Calculations on a Mg–vacancy defect pair (MgGa–VAs) in GaAs (charge +1, spin 1/2, about C3v symmetry, nucleus: Ga with 4 As at 2.47 to 2.49 Å, 3.82 Å from the atom with the most spin, mean of 3 alike) with r2SCAN on HSE06 geometries (remark: this charge is never the stable one; not fully relaxed; the isotropic part lacks core polarization; in a test radical the isotropic part was over 25% off the all-electron value) yield a ⁶⁹Ga isotropic hyperfine coupling of 13.5 MHz and a Ga-69 dipolar hyperfine constant A_dip (A∥ = A_iso + 2A_dip) of 1.64 MHz. With rev-vdW-DF2, we obtain for the reaction cyclo[C(CH3)CH2CH2CHCH]* → MeCpH* + H* on Ir(100) (MeCpH: 1-methylcyclopentadiene) a C-H bond length in the transition state (breaking bond) of 1.41 Å, a transition-state imaginary-mode wavenumber with immobile slab atoms, sign dropped of 653 cm^-1, a net charge on the adsorbate at the saddle point (Bader partitioning) of -0.10 e and a zero-point energy correction to the forward activation energy of -0.11 eV. Calculations on an O atom (bonded to 4 Zn; 3.00 Å from the defect) at an O vacancy holding one H (charge +1; as H on metal; the missing O was bonded to 1 Ga and 2 Zn; nearest metals Ga at 1.8 Å, Zn at 1.9 Å, Zn at 2.4 Å, Zn at 3.3 Å and Zn at 3.6 Å) in amorphous Ga-Zn oxide (Ga:Zn = 1:5) with HSE06 on r2SCAN geometries (remark: such values missed their lab check; a learned potential made the glass) yield a NQCC C_Q for ¹⁷O of 3.65 MHz. With r2SCAN-D4//ωB97X-D3(BJ), we obtain for the protonolysis reaction Ta(CH3)(NH2)2Cl2(g) + NH3(g) → Ta(NH2)3Cl2(g) + CH4(g) (remark: the same calculation in ωB97M-V missed its lab check on transition metals' reaction enthalpies) an enthalpy change from reactants to products at 298 K of -109.4 kJ/mol.